Simulation summary

The band of the skeletal bend at CH bonded to two C and Ir (mixed with the skeletal bend at Ir bonded to four C and two O; the higher in wavenumber of 2 such; one mode per cell) at the reacting site after the step O-H* + Ir(EtCp)(cod) → O-Ir(cod)* + EtCpH (cod = 1,5-cyclooctadiene) on hydroxylated (101) face of α-cristobalite SiO2 with 4.9 OH nm⁻² present as single silanols (cell area 1.6 nm²) was studied in rev-vdW-DF2 (remark: such values missed their lab check in r2SCAN+rVV10; the product may have lower forms), where its vibrational frequency in the harmonic approximation equals 689 cm⁻¹. Within r2SCAN+rVV10, the band of the symmetric C-H stretch of CH3 bonded to Si (the lower in wavenumber of 2 such; one mode per cell) at the reacting site after the step SiMe3Cl → SiMe3* + Cl* on (-111)-oriented monoclinic HfO2 with a bare surface (cell area 1.3 nm²) (remark: such values missed their lab check in r2SCAN+rVV10; the product may have lower forms) is found to have a vibrational frequency in the harmonic approximation of 2960 cm⁻¹, a Morse-estimated fundamental ν01 of 2833 cm⁻¹ and a harmonic frequency with H replaced by D of 2136 cm⁻¹. The band of the symmetric Si-Cl stretch of Cl bonded to Si (mixed with the Si-Si stretch of SiH bonded to two Cl and Si; one mode per cell) at the reacting site after the step SiH2Cl2(g) → SiHCl2* + H* (at an adatom and the nearest rest atom (bare Si and bare Si)) on clean Si(111)-2×2 with adatoms (cell area 1.5 nm²) was studied in rev-vdW-DF2 (remark: the product may have lower forms), where its vibrational frequency in the harmonic approximation equals 512 cm⁻¹. Within RPBE at r2SCAN's lattice, the Va(Zn)-Si(Zn) associate in ZnO (charge 0, C1 symmetry, local vibrational mode: the 2nd highest of 5 found about its light atoms, mainly a stretch of O-Si) (remark: its lab check passed, but had no case like this; further local modes may be missing) is found to have a vibrational frequency in the harmonic approximation of 809 cm⁻¹.